Crystal; System; Functional; Remark; Al 2p3/2 core-level binding energy (CLBE, from the surface's pre-adsorption vacuum level, aligned to one measured peak) [eV]
am-Al2O3 with a surface F concentration of 7.2 at./nm²; "surface Al atom (bonded to F and 4 O, and to S of the adsorbate; 1.7 Å below the adsorbate-free surface's top heavy atom) beside intact adsorbed EtSH, coverage 0.90 per nm²"; HSE06 ΔSCF on r2SCAN+rVV10 geometries; "its lab check passed, but had no case like this; one small patch, and a learned potential made the glass; the surface is metastable, as it has a lower form; its calibration, in a metal, may not carry over; a bond of the surface opens"; 81.58